Simulation summary

the aqueous cleavage of the Si-Ge bond of Si(OH)3-GeH3 (a cluster model of SiGe) by NH2O⁻, 3 further explicit waters, etchant at 1 mol/L, associative path by ωB97M-V/SMD//B3LYP-D4 (remark: this method missed its lab check) => ΔE_elec of the product complex vs. separated reactants -167.3 kJ mol⁻¹
aqueous-phase rupture of the Si–O linkage in Si(OSiH3)(OH)2-OH, a cluster mimicking SiO2, by HF2⁻ in the presence of NH4⁺, 3 further explicit waters, etchant at 1 mol/L, its parts already together, associative path by ωB97M-V/SMD//B3LYP-D4 (remark: this method missed its lab check) => ΔE_elec of the product complex vs. separated reactants -65.1 kJ mol⁻¹
wet-etch step in which HF and H3O⁺ in water jointly break the Ga-O bond of the Ga2O3 cluster model GaF2(H2O)-OGa(OH)2(H2O), 3 further explicit waters, etchant at 1 mol/L, its parts already together, a path on which the metal first binds the new group by ωB97M-V/SMD//B3LYP-D4 (remark: this method missed its lab check; includes the metal's uptake of water; the metal may hold too few waters; forms with a further bridge, which can be much lower, were left out) => ΔE_elec of the product complex vs. separated reactants -151.4 kJ mol⁻¹
HF-mediated hydrolysis of the Si–F bond on halogen-etched silicon in aqueous media (cluster model: Si(SiH3)3–F), 3 further explicit waters, etchant at 1 mol/L, associative path by ωB97M-V/SMD//B3LYP-D4 (remark: this method missed its lab check) => ΔE_elec of the product complex vs. separated reactants -11.7 kJ mol⁻¹